Q: What does PBEsol on HSE06 geometries give for an O vacancy with added 2 H (charge 0; 2.2 Å into the amorphous Al2O3 from the interface; nearest its centre are H at 1.2 Å, Al at 1.7 Å and O at 1.8 Å) in a stack of amorphous Al$_2$O$_3$/amorphous SiO$_2$ heterostructure (remark: atoms' shifts narrowly missed their lab check; one small model of the interface)?
A: The defect-induced initial-state ΔE$_B$(Al 2p) for one atom at a distance of 3.0 Å from the defect center is 0.10 eV, the defect-induced initial-state ΔE$_B$(O 1s) for one atom at a distance of 3.0 Å from the defect center is -0.03 eV, the defect-induced initial-state ΔE$_B$(O 1s) for one atom at a distance of 3.3 Å from the defect center is 0.26 eV, the defect-induced initial-state ΔE$_B$(Si 2p) for one atom at a distance of 3.3 Å from the defect center is 0.29 eV, the defect-induced chemical shift of the oxygen 1s binding energy (initial state, one atom, lower-valued of 2 environments at 3.4 Å from the defect centre) is -0.67 eV and the defect-induced O 1s core-level binding energy shift (initial-state approximation, single atom at 3.4 Å from the defect centre, higher-valued of 2 groups there) is 0.26 eV.

Q: What does PBEsol on HSE06 geometries give for an O vacancy (charge 0; 1.7 Å into the amorphous Al2O3 from the interface; nearest its centre are O at 1.6 Å, Al at 1.7 Å and Al at 1.9 Å) in a stack of Al$_2$O$_3$ film on a cation-terminated (001) In$_{0.5}$Ga$_{0.5}$As substrate (remark: atoms' shifts narrowly missed their lab check; one small model of the interface; the alloy is an ordered stand-in; includes a wider rearrangement of the stack; its carriers may lie in a trap of the stack's own)?
A: The defect-induced initial-state ΔE$_B$(Al 2p) for one atom at a distance of 2.4 Å from the defect center is 0.22 eV, the defect-induced initial-state ΔE$_B$(O 1s) for one atom at a distance of 2.5 Å from the defect center is 0.47 eV, the defect-induced chemical shift of the oxygen 1s binding energy (initial state, one atom, lower-valued of 2 environments at 2.8 Å from the defect centre) is 0.53 eV, the defect-induced O 1s core-level binding energy shift (initial-state approximation, single atom at 2.8 Å from the defect centre, higher-valued of 2 groups there) is 0.77 eV, the defect-induced initial-state ΔE$_B$(Ga 2p) for one atom at a distance of 2.8 Å from the defect center is -0.39 eV and the defect-induced initial-state ΔE$_B$(Al 2p) for one atom at a distance of 3.2 Å from the defect center is 1.16 eV.

Q: What does PBEsol on HSE06 geometries give for an O vacancy (charge +2; 4.2 Å into the amorphous Al2O3 from the interface; nearest its centre are Al at 1.6 Å, O at 1.8 Å and Al at 1.9 Å) in a stack of amorphous ZrO2 on amorphous Al2O3 (remark: atoms' shifts narrowly missed their lab check; one small model of the interface; includes a wider rearrangement of the stack)?
A: The defect-induced initial-state ΔE$_B$(Al 2p) for one atom at a distance of 2.7 Å from the defect center is 0.53 eV, the defect-induced initial-state ΔE$_B$(O 1s) for one atom at a distance of 2.8 Å from the defect center is 0.81 eV, the defect-induced chemical shift of the oxygen 1s binding energy (initial state, one atom, lower-valued of 2 environments at 2.9 Å from the defect centre) is -0.25 eV, the defect-induced O 1s core-level binding energy shift (initial-state approximation, single atom at 2.9 Å from the defect centre, higher-valued of 2 groups there) is 0.11 eV, the defect-induced initial-state ΔE$_B$(Al 2p) for one atom at a distance of 2.9 Å from the defect center is 0.33 eV and the defect-induced initial-state ΔE$_B$(O 1s) for one atom at a distance of 3.1 Å from the defect center is 0.37 eV.